Calculated properties

| Formula | Symmetry | Functional | Result |
|---|---|---|---|
| Nb₂Rh₉Ga | P4/mmm | r2SCAN | imaginary part of the interband dielectric function at 3 eV 29; imaginary part of the interband dielectric function at 5 eV 7.9 |
| Sc₅In | Amm2 | r2SCAN | average In Bader charge -1.98 e |
| La₃Rh₂Zn₂Si₄ | Immm | r2SCAN | electron occupation of the 5d subshell per lanthanum atom 2.1; La 5d-band center vs. EF (occupied states) -2.64 eV; electron occupation of the 4f subshell per lanthanum atom 0.2; La 4f-band center vs. EF (occupied states) -1.62 eV; electron occupation of the 4d subshell per rhodium atom 8.4; Rh 4d-band center vs. EF (occupied states) -2.51 eV |
| Ni₃Zn₇ | C2/m | r2SCAN | V/N 12 Å³/atom |
| C₃₀H₃₄P₂S₂ | P1 | HSE06 | calculated smallest direct band-gap energy Eg,dir 2.77 eV; calculated electronic band gap Eg with SOC included 2.73 eV |
| Hf₃Te₄S₂ | P3m1 | r²SCAN+rVV10 | V/N 28 Å³/atom |
| Cs₄BrCl₃ | Pm3̄m | r²SCAN+rVV10 | dE_g/dP 135 meV/GPa; calculated change in band gap per unit volumetric strain -2.09 eV; calculated logarithmic volume derivative of the minimum direct bandgap -2.09 eV; bulk modulus (K) 15.4 GPa |
| CaZnMnF₆ | P3̄1c | r²SCAN+U | dNN(Zn–F) 2.04 angstrom; dNN(Mn–F) 2.15 angstrom; dNN(Ca–F) 2.25 angstrom |
| Ba₅PdAg₂O | Cmc2₁ | r2SCAN | product of resistivity and electron mean free path along the least favourable axis 68.7 ×10⁻¹⁶ Ω m² |
| Sr₇Ca | P6̄m2 | r2SCAN | mass density 2.48 g/cc |
| Sb4Te2Se | R-3m | r²SCAN+rVV10 | V/N 31 Å³/atom |
| Ni2Co(PO4)2 | P21 | r²SCAN+U | electron effective mass at 2° from the a axis 29 mₑ |
| Fe₃Cr₂Si₃O₁₂ | Cc | r²SCAN+U | volume magnetization μ0M 1.05 T |
| Ca₄Rh | I4₁/amd | r2SCAN | Drude plasma energy ħΩ_p 2.76 eV; RMS Fermi velocity 4.41 ×10⁵ m/s; resistivity–mean free path product (ρλ) 29.5 ×10⁻¹⁶ Ω m²; lowest plasma frequency ωp 2.61 eV; ħω_p (max) 3.04 eV; figure of merit ρλ along the optimal transport axis 24.1 ×10⁻¹⁶ Ω m² |
| CuCo2O4 | I41/amd | r²SCAN+U | in-plane (ab) electron effective mass 5.5 mₑ; effective electron mass in the c direction 3.0 mₑ |
| Sc₄Zn₃In | R3̄m | r2SCAN | electronic DOS at the Fermi energy 0.80 per eV per atom |
| Th₃Al₂ | P4/mbm | r2SCAN | V/N 28 Å³/atom |
| CaYB12 | P4/mmm | r2SCAN | minimum B–B interatomic distance 1.63 angstrom; dNN(Y–B) 3.01 angstrom; dNN(Ca–B) 3.02 angstrom |
| Rb₂Hg₂Bi | Immm | r²SCAN+rVV10 | minimum Hg–Hg interatomic distance 3.12 angstrom; dNN(Hg–Bi) 3.18 angstrom; dNN(Rb–Hg) 3.59 angstrom |
| MnCo₂Al₃ | P4/mmm | r2SCAN | CIE L* 74; a* (CIELAB colour) 0.00; color parameter b* 4; colour coordinate C* (CIELAB) 4 |
| RbNaGa₂Br₈ | R3̄ | r²SCAN+rVV10 | V/N 32 Å³/atom |
| Sc5VN6 | C2/m | r2SCAN | formation energy per atom -2.0 eV/atom |
| TaV₂Ga₂ | P4/mbm | r2SCAN | average Ta Bader charge 0.41 e; average V Bader charge 0.77 e; average Ga Bader charge -0.98 e |
| K₃AuSn₄ | Pmmn | r2SCAN | dE_g/dP -117 meV/GPa; calculated change in band gap per unit volumetric strain 1.84 eV; bulk modulus (K) 15.8 GPa |